DFT results

Q: What does r²SCAN+SOC give for HfTe (space group I41md, no. 109) (+6.75% shear, axes [110] and [001])?
A: The ΔE vs. the undeformed cell is 17.44 meV atom⁻¹ and the tangential stress is 3.567 GPa.

Q: What does r2SCAN give for alarsite (AlAsO4) (-0.75% equibiaxial strain in (0001))?
A: The ΔE vs. the undeformed cell is 0.331 meV atom⁻¹ and the average in-plane stress (σxx + σyy)/2 (tensile > 0) is -0.521 GPa.

Q: What does r²SCAN+D4 give for Mg4ZnS2Se3 (space group Imm2, no. 44) (-0.75% equibiaxial strain in (001))?
A: The ΔE vs. the undeformed cell is 0.470 meV atom⁻¹ and the average in-plane stress (σxx + σyy)/2 (tensile > 0) is -0.425 GPa.

Q: What does r2SCAN give for YAgSn2S4 (space group P2/m, no. 10) (uniaxially strained by +2% along [001])?
A: The ΔE vs. the undeformed cell is 2.170 meV atom⁻¹ and the σ_uniaxial (tensile > 0) is 1.527 GPa.